Simulation summary

[GGA-PBEsol] TiNbSi2(100) surface [Immm], 7.1 Å film (remark: doubtful: it includes the strain energy of another functional's geometry): surface energy = 2.25 J/m2
[GGA-PBE] La2Au2SnAs [P-6m2], (11-20) surface, 4.7 Å film: surface energy = 0.77 J/m2
[CHGNet 0.3.0 (machine-learned potential)] Ga4AlPAs4(010) surface [Cm], 6.0 Å film: surface energy = 0.34 J/m2
[rev-vdW-DF2] Nb [Im-3m], (001) surface, 16.5 Å film (remark: doubtful: it includes the strain energy of another functional's geometry): surface energy = 2.60 J/m2 [experiment: Nb (Im-3m): mean surface energy 2.1 J/m² (high temperature, printed temperature unit doubtful)]
[GGA-PBEsol] ScPdZn(100) surface [Cmcm], 4.3 Å film: surface energy = 1.58 J/m2
[SevenNet-l3i5 (machine-learned potential)] silicon(IV) oxide(110) surface [C2221], 12.9 Å film: surface energy = 1.66 J/m2 [experiment: SiO2 (phase not stated): mean surface energy 0.307 J/m² (silica)]
[GGA-PBE] TiMoN2(11-20) surface [P-6m2], 5.7 Å film (remark: doubtful: it includes the strain energy of another functional's geometry): surface energy = 2.78 J/m2
[GGA-PBE] Fe [Fm-3m], (111) surface, 3.9 Å film (remark: doubtful: it includes the strain energy of another functional's geometry): surface energy = 2.55 J/m2 [experiment: Fe (phase not stated): mean surface energy 2 J/m² (at elevated temperature)]